First-principles data

With transition-state theory on PBE0-D3(BJ), we obtain for the gas-phase reaction Te(OEt)2 + NH3 → Te(NH2)(OEt) + EtOH (remark: not checked against measurements; the barrier from the reactants' complex may be much higher) a log10 of the pseudo-first-order rate constant in s⁻¹ at 100 Pa of co-reactant and 200 °C of -4.9, a log10 of the pseudo-first-order rate constant in s⁻¹ at 100 Pa of co-reactant and 300 °C of -3.6 and a log10 of the pseudo-first-order rate constant in s⁻¹ at 100 Pa of co-reactant and 400 °C of -2.7.
With r2SCAN-D4/SMD//B3LYP-D4, we obtain for the aqueous reaction NH3 + Si(OH)(OSiH3)3 → Si(NH2)(OSiH3)3 + H2O (undissociated molecules at 1 mol/L in pure water, no explicit solvent) (remark: checked against only a few measurements) a free energy of reaction ΔGr (T = 25 °C) of 46.9 kJ mol⁻¹.
With r2SCAN molecular dynamics, we obtain for one impact of a neutral 15 eV He atom on bare W(100) (incident along the normal, on a line that passes 1.36 Å from W at the top and 1.23 Å from W 1.5 Å below the top, slab at 0 K, depths below the host's highest atom, negative above it) (remark: one trajectory, not a mean) a slab KE at t = 16.3 fs of 0.12 eV, a slab KE at t = 17.7 fs of 0.25 eV, a slab KE at t = 27.6 fs of 1.11 eV, a slab KE at t = 36.8 fs of 1.24 eV, a slab KE at t = 42.1 fs of 1.07 eV and a slab KE at t = 49.8 fs of 0.78 eV.
With rev-vdW-DF2, we obtain for the reaction of adsorbed NiCl2 with adsorbed H to form adsorbed NiCl and adsorbed HCl on the Si-terminated (111) facet of NiSi2 (remark: this method missed its lab check) an activation barrier with respect to the separately adsorbed reactants of 1.60 eV.
Calculations on HfO2 (hafnium dioxide) (P21/c) (baddeleyite lattice, a < b < c, β = 100°, 1D strain perpendicular to the (010) planes, laterally clamped) with r²SCAN yield a ΔV/V0 at 9.8% tensile strain of 9.8 %, a ΔV/V0 at 10.5% tensile strain of 10.5 % and a ΔV/V0 at 12% tensile strain of 12.0 %.
Calculations on a Zn atom (bonded to 4 O at 1.90 to 2.06 Å) in non-crystalline In–Ga–Zn oxide with [In]:[Ga]:[Zn] = 1:1:4 (defect-free quenched configuration #3) with HSE06 on r2SCAN geometries (remark: such values missed their lab check; a learned potential made the glass; the sign means little, as η is near 1) yield a ⁶⁷Zn quadrupolar coupling constant C_Q of -14.9 MHz.
Calculations on an O atom (bonded to 1 C at 1.47 Å and 1 Si at 1.65 Å with an angle of 117°; 0.6 Å into the amorphous SiO2 from the interface) in a stack of SiO2 layer on the 4H-SiC(11-20) surface with HSE (remark: one small model of the interface) yield a ground-state intrinsic atomic orbital (IAO) charge on the oxygen atom of -0.65 e.
With RPBE//rev-vdW-DF2, we obtain for an adlayer of NH2 on the Si termination of CoSi2(111) (surface cell area 1.12 nm²) (remark: not checked against measurements) an average formation energy per adsorbate at a coverage of 0.9 nm⁻², relative to gas-phase NH3 and H2 of -0.41 eV, an average formation energy per adsorbate at a coverage of 3.6 nm⁻², relative to gas-phase NH3 and H2 of -0.28 eV, an average formation energy per adsorbate at a coverage of 5.4 nm⁻², relative to gas-phase NH3 and H2 of -0.23 eV and an average formation energy per adsorbate at a coverage of 8.1 nm⁻², relative to gas-phase NH3 and H2 of -0.20 eV.
With r2SCAN+rVV10, we obtain for the reaction [C2H3O2]* + Mo(NMe2)4 → NMe2* + [C2H3O2]Mo(NMe2)3 (Mo(NMe2)4 = tetrakis(dimethylamido)molybdenum) at a full inhibitor layer of acetic acid (bound by AcOH + OH* → C2H3O2* + H2O; 3.4 per nm²), less one molecule per cell, on amorphous SiO2 with 4.1 OH/nm² (1.45 nm² supercell) (remark: not checked against measurements; from a constrained structure, not a true saddle; one patch of a glass that a learned potential made; the slab has a lower form) a transition-state energy relative to the separated reactants of -0.03 eV and a barrier height measured from the adsorbed state of 0.71 eV.
With PBEsol + dilute-defect thermodynamics, we obtain for a Ti(Al) center in Al2Ti (Cmmm) (the Al 2d position (a < b)) (remark: not checked against measurements; it's magnetic in only some functionals) an effective defect formation energy in the stoichiometric compound at low temperature of 1.31 eV.
Calculations on gaseous IrFCl3⁻ (triplet, anion of: trichlorofluoroiridium) with ωB97M-V//ωB97X-D3(BJ) (remark: the singlet is spin-contaminated, so the true gap is probably about twice this) yield an E(singlet) − E(triplet) of 0.31 eV.
Calculations on the reaction Ir(cyclo[CCHCHCHCH])(C2H4)2* → Ir(C2H4)2* + cyclo[CCHCHCHCH]* on Si-terminated IrSi(011) (axes b < a < c) with r2SCAN+rVV10//rev-vdW-DF2 (remark: this method puts whole depositions too far uphill) yield a reaction energy for separately adsorbed reactants and products of -0.34 eV.
With ωB97M-V/SMD//B3LYP-D4 with 12 explicit outer waters, we obtain for the [ZrF7]³⁻ anion in water (capped octahedral, singlet) a total IAO charge on the outer water molecules of -0.68 e.
With r2SCAN + harmonic transition-state theory, we obtain for V_O near the interface of HfO2/SiO2 on Si0.75Ge0.25(001) pseudomorphically strained to Si (0.3 Å into the Si0.75Ge0.25 from interface 1, the upper (001) face of Si0.75Ge0.25 against SiO2, total charge 0, reaction: Si-Si + H2O → Si-OH + H-Si) (remark: one path at one site in one model; only H's modes are counted; no tunnelling; not checked against measurements) a KIE (kH/kD) of the forward reaction at 125 °C of 4.3, a KIE (kH/kD) of the forward reaction at 400 °C of 2.4, a kinetic isotope effect on the reverse rate constant, kH/kD, at 125 °C of 1.9 and a kinetic isotope effect on the reverse rate constant, kH/kD, at 400 °C of 1.6.
With harmonic transition-state theory on optB88-vdW//rev-vdW-DF2, we obtain for the reaction TiF* → Ti* + F* on Si/Ti-terminated Ti5Si3(0001) (remark: the same calculation in rev-vdW-DF2 missed its lab check on barriers; the program warned about an electronic state) a base-10 logarithm of the per-site reverse rate constant in s⁻¹ at 300 °C and unit coverages of 4.2.
With B2GP-PLYP-D3(BJ)//ωB97X-D3(BJ), we obtain for electron-impact ion-pair formation from gas-phase InBr2 giving InBr⁺ and Br⁻ (remark: not checked against measurements) a 0 K thermochemical limit for the reaction of 7.38 eV.